Computed values

Au-for-W substitution in a freestanding 2H-phase WSe2 monolayer by rev-vdW-DF2 (remark: a lower bound, as the guest's own compounds aren't counted; not checked against measurements) → formation energy when neutral (W-rich, with Au from fcc Au) 5.34 eV, formation energy when neutral (Se-rich, with Au from fcc Au) 3.85 eV
Hf on W's site beside a vacancy of S in free-standing monolayer 2H-WS2 by DFT-HSE06 (remark: a lower bound, as the guest's own compounds aren't counted; not checked against measurements) → formation energy when neutral (W-rich, with Hf from hcp Hf) 1.19 eV, formation energy when neutral (S-rich, with Hf from hcp Hf) -0.19 eV
Cu-for-Mo substitution in a freestanding 2H-phase MoTe2 monolayer by r²SCAN+rVV10 (remark: not checked against measurements) → formation energy when neutral (from fcc Cu and bcc Mo) 3.31 eV
Ta on Mo's site beside an adatom of H in free-standing monolayer 2H-MoSe2 by DFT-HSE06 (remark: the same atoms are lower as another defect; a lower bound, as the guest's own compounds aren't counted; not checked against measurements) → formation energy when neutral (Mo-rich, with Ta from bcc Ta and H from H2 gas) 0.10 eV, formation energy when neutral (Se-rich, with Ta from bcc Ta and H from H2 gas) -2.21 eV
single Cl-for-S substitution in a freestanding 2H-MoS2 monolayer strained in plane to εxx = εyy = +4% by rev-vdW-DF2 (remark: depends on the cell's size; a carrier spreads over the cell; a lower bound, as the guest's own compounds aren't counted; not checked against measurements) → formation energy when neutral (Mo-rich, with Cl from Cl2 gas) -0.50 eV, formation energy when neutral (S-rich, with Cl from Cl2 gas) 0.77 eV
F on Se's site in free-standing monolayer InSe by rev-vdW-DF2 (remark: its spin or shape changed in this method; a lower bound, as the guest's own compounds aren't counted; not checked against measurements) → formation energy when neutral (In-rich, with F from F2 gas) -2.34 eV, formation energy when neutral (Se-rich, with F from F2 gas) -1.45 eV
oxygen atom replacing sulfur in a free-standing 1T-HfS2 monolayer by rev-vdW-DF2 (remark: not checked against measurements) → formation energy when neutral (from O2 gas and α-S) -2.58 eV
palladium adatom on free-standing monolayer hexagonal BN by DFT-HSE06 (remark: a hybrid suits the metal reservoir poorly; not checked against measurements) → formation energy when neutral (from fcc Pd) 2.30 eV
substrate-free 1L 1T-SnS2 containing an intralayer Ni interstitial by rev-vdW-DF2 (remark: the same atoms are lower as another defect; not checked against measurements) → formation energy when neutral (from fcc Ni) 1.03 eV
fluorine atom replacing selenium in a free-standing 1T-PtSe2 monolayer by r²SCAN+rVV10 (remark: not checked against measurements) → formation energy when neutral (from F2 gas and solid Se) -0.81 eV